CrMn2Co [#123], point defect Mn(Cr)⁰, pure-element reservoirs, 32-atom supercell
functional: DFT (PBEsol)
remark: doubtful
defect formation energy: 0.17 eV

LiScAs2O7 [#5]
functional: hybrid DFT (HSE06)
calculated widest gap near the Fermi level: 5.976 eV
calculated gap between filled and empty levels: 5.976 eV

PdAu3 [#194], (10-10)-oriented surface, 9.8 Å thin film
functional: AM05
density of states within about 0.2 eV of the Fermi level: 0.311 states/eV per atom

Ba2Ga3Si [#69], point defect In(Si), substitution level 1/4
functional: SevenNet-0 (machine-learned potential)
substitution energy: 0.17 eV